DFT-r2SCAN run on BaHf2N3 (space group P-3m1) finished: volume = 14.2 Å³/atom